| crystal | space group | system | functional | calculated Eg [eV] |
|---|---|---|---|---|
| VIr3 | Pm-3m, cubic | (311)-oriented surface, t_film = 4.6 Å | HSE12s | 0.00 |